Simulation summary

We ran DFT (PBEsol) on Sn substituting for Al in Al2Cu (P-3m1) (under +2% of biaxial strain in the (0001) plane ({111} on the underlying cubic axes), 1 in 18) and found that its lattice parameter a is 2.889 Å, its lattice parameter c is 6.110 Å, its ⟨d_NN⟩ (dopant site, 12-fold coordination) is 2.869 Å and its change in average atomic volume is 0.337 %. We ran DFT (PBEsol) on the neutral Li interstitial (Li(i)) in iron(II) aluminate spinel (28-atom cell) and found that its total spin moment m_s of the cell is 0.034 μB and its max. atomic spin moment m_s is 3.013 μB. We ran r2SCAN+D3(BJ) on the neutral Cu interstitial (Cu(i)) in SnGe5N8 (Pm) (28-atom cell, from the pure elements) (remark: doubtful: it includes the strain energy of another functional's geometry) and found that its formation energy is 2.5 eV. When Sn2GeSi (R3m) is calculated with DFT (PBEsol), the E_form is 0.2 eV/atom. We ran DFT (PBE) on a neutral In vacancy (site 2 of 2) in ZnIn2Se4 (I-4) (under -1% of biaxial strain in the (001) plane, 35-atom cell) and found that its total spin moment m_s of the cell is 1 μB and its max. atomic spin moment m_s is 0.219 μB. We ran DFT (PBEsol) on a Lu dopant on a Ce site (LuCe) in CeMo2CSi2 (Cmmm) (under +1% of biaxial strain in the (110) plane (on the ordered crystal's own axes), 1 in 4) and found that its density of electronic states g(E) within roughly 0.4 eV on either side of the Fermi level is 0.884 states/eV per atom. We ran vdW-DF on the HfSnS4(110) surface (Imma) (10.3 Å film) and found that its E_vac − E_CBM is 5.0 eV. When the (11-20) surface of indium(III) nitride (InN) (8.8 Å film) is calculated with DFT (PBE), the E_vac − E_CBM is 5.0 eV. Experimentally, InN (P63mc) has an electron affinity of 5.8 eV (approximate value). When the B2 HfRu(110) surface (Pm-3m) (6.8 Å film) is calculated with DFT (PBEsol), the average nearest-neighbor distance ⟨d_NN⟩ is 2.718 Å, the film thickness measured between the outermost atomic centers is 4.518 Å and the min. internuclear distance is 2.668 Å. When a (10-10) film of AuCuSn2 (about 7 Å thick, with Sb for the outermost Sn) is calculated with RPBE+D3, the density of electronic states g(E) within roughly 0.2 eV on either side of the Fermi level is 0.411 states/eV per atom. We ran PBE+D3(BJ) on Mg2Zn2Br3Cl5 (P1) and found that its average bond length from Br to its 3 closest atoms is 2.621 Å. We ran MACE-MPA-0 (machine-learned potential) on Y2TeO6 (R-3) and found that its E_form is -2.6 eV/atom. When the Al2B3As5(11-20) surface (R3m) (5.4 Å film) is calculated with DFT (PBEsol), the E_vac − E_VBM is 4.6 eV. When the chalcopyrite lithium indium telluride(110) surface (6.9 Å film) is calculated with DFT (PBE), the E_vac − E_CBM is 3.8 eV. We ran DFT (PBEsol) on GaIn2B5N8 (Pm) (remark: doubtful) and found that its m_h* (harmonic average over directions) is 1.002 m₀. When the rutile-type silicon dioxide(100) surface (10.6 Å film) is calculated with DFT-LDA, the E_vac − E_CBM is 4.2 eV. In the lab, SiO2 (amorphous) shows an electron affinity of 0.9 eV (298 K). When Sn3GeTe3Se (R3m) is calculated with PET-OMat-S (machine-learned potential), the Voigt–Reuss–Hill shear modulus is 15.08 GPa, the Young's modulus (Voigt–Reuss–Hill average) is 38.33 GPa, the elastic constant C11 is 53.00 GPa, the elastic constant C12 is 14.46 GPa, the elastic constant C13 is 22.02 GPa and the elastic constant C33 is 32.16 GPa. We ran r2SCAN+D3(BJ)-ATM on a neutral missing Te atom (VTe) (next to 1 Hf and 2 Pt) in a sheet of HfPtSe2Te2 (36-atom cell) (remark: doubtful) and found that its workfunction is 4.9 eV. When a La dopant on a Hf site (LaHf) (site 3 of 3) in HfSiC2 (P3m1) (1 in 12) is calculated with DFT (PBE), the calculated width of the largest electronic gap close to E_F is 0.337 eV and the calculated energy gap between occupied and unoccupied states is 0.281 eV. We ran DFT (PBEsol) on a (001) film of barium monosilicide (BaSi) (about 10 Å thick, with La for the outermost Ba) (remark: doubtful) and found that its density of electronic states g(E) within roughly 0.2 eV on either side of the Fermi level is 0.286 states/eV per atom. We ran MACE-MPA-0+D3(BJ) (machine-learned potential) on Pb2HfTiO6 (P4mm) and found that its cell volume per atom is 14 Å^3/atom. We ran DFT (PBE) on Hf2GeSi3N8 (Pm) and found that its density is 5.783 g/cm³, its average nearest-neighbor distance ⟨d_NN⟩ is 1.808 Å, its lattice parameter a is 7.988 Å, its lattice parameter b is 3.112 Å, its lattice parameter c is 8.012 Å and its conventional unit-cell parameter β is 115.5 °. When Sr2H3NSe6 (P-62m) is calculated with DFT (r2SCAN), the lattice parameter a is 8.342 Å, the lattice parameter c is 4.381 Å, the density is 4.190 g/cm³, the average nearest-neighbor distance ⟨d_NN⟩ is 1.891 Å and the average bond length from Sr to its 15 closest atoms is 3.445 Å. We ran DFT-LDA on the TaSiAs(100) surface (P4/nmm) (7.0 Å film) (remark: doubtful: it includes the strain energy of another functional's geometry) and found that its surface formation energy is 2.2 J/m².